Compound; Space group; System; expt.; Theory; Remark; Magnetic moment [μB/atom]
VPt3Se6Te2; P3m1; uniaxially strained by +1% along [11-20]; -; SCAN+rVV10; -; 0.14
Y2CoCrO6; R-3; -; -; GGA-PBEsol; -; 0.30
NaTiHfTe4; Cm; at the lattice parameters of NaCrHfTe4; -; GGA-PBEsol; -; 0.04
Gd3RuO7; Cmcm; under biaxial strain of -2.25% in the (010) plane, other dimensions fixed; -; GGA-PBEsol; -; 2.18
Sr2Co3Ag4; Fmmm; -; -; MS-B86bl; not the ground state; 0.49
Co2Pd2Ni3; Cm; -; -; HISS; -; 1.07
Cu3Au-type VPt3; -; +1% biaxial strain parallel to (001); unstrained VPt3 (Cu3Au type, Pm-3m): saturation moment per atom = 0.0253 μB (atomically ordered); r²SCAN; -; 0.34
ScNi6Zn; P-6m2; -; -; r²SCAN; -; 0.23
CrNi2Sn; Pm-3m; -; -; r²SCAN; not the ground state; 0.69
Mn2Co5Pt; P4mm; -; -; TM; -; 1.97
VBBiO; P4/nmm; -; -; MS2; -; 0.47
MgMnF6; R-3; at 10 GPa; -; GGA-PBEsol; -; 0.38
SrBiFeNbO6; R3; -; -; mBEEF; -; 0.40
FeCo4Ni2; R3m; -1% biaxial strain in the (0001) plane; -; GGA-PBEsol; -; 1.42
C8H12Cl4N4O2V2; P-1; at 1 GPa; -; r2SCAN+rVV10; -; 0.06
HgFe; P4/mmm; -; -; LDA; not the ground state; 0.00
Nb3MnO6; P6_322; -; -; r²SCAN; -; 0.43
Ru2CoPt4Cu; P4/mmm; -1% biaxial strain in the (001) plane; -; GGA-PBEsol; -; 0.47
chromium titanium aluminum carbide (TiCr2AlC2); P6_3/mmc; at 20 GPa; -; LDA; -; 0.00
C10H24Cu2N4O8; P-1; -; -; SCAN+rVV10; not the ground state; 0.04
CoNi2Pd; P4/mmm; -; -; GGA-PBEsol; -; 0.82
MnCoSn; I4mm; -; MnCoSn (Ni2In type, P63/mmc): saturation moment per atom = 0.7 μB; r²SCAN; -; 1.84
Mn2RhSe4; C2/m; parallel spins; -; vdW-DF-cx; -; 0.79
FePt2Ni; P2/m; -; -; LDA; -; 1.05